Simulation summary

CsNdZnTe3 (Cmcm) / HSE06 (remark: 4f moments left out) / magnetization M 0.00 μB/atom
cubic Ca₆ZrS₈ (Fm3̄m) / a learned potential, on slabs that it relaxed and DFT didn't / average surface energy of the equilibrium crystal shape from slabs relaxed with a machine-learned potential rather than DFT 0.61 J/m^2 / fractional contribution of the dominant facet family to the Wulff surface area, using MLFF-relaxed rather than DFT-relaxed slabs 100 % / equilibrium crystal shape (ECS) flatness (slabs relaxed by ML potential, not DFT) 1 / equilibrium crystal shape (ECS) elongation from MLFF-relaxed slabs without DFT relaxation 1 / sphericity Ψ of the Wulff construction from slabs optimized with a machine-learned interatomic potential and not with DFT 0.81
AgPS (Pnma) / r2SCAN / V/N 20.8 Å³/atom
V3Mn2Ru (P4/mmm), (110) surface / r2SCAN / surface formation energy 2.40 J/m^2